TiMn2 Laves phase, (0001) in-plane biaxial strain of -1%; DFT (LDA); density of states within about 0.4 eV of the Fermi level: 1.236 states/eV per atom; energy relative to the unstrained cell: 2.519 meV/atom; mean in-plane stress, positive in tension: -3.841 GPa
Ta2NbWSe8 in #2; DFT-r2SCAN; density of states within about 0.4 eV of the Fermi level: 0.588 states/eV per atom
LaIr3 in R-3m, at 12 GPa; vdW-DF-cx; volume: 17 Å³/atom
ordered Sn0.125Ge0.125Si0.75 in #111, 6 GPa; GFN1-xTB (tight binding); volume: 22 Å³/atom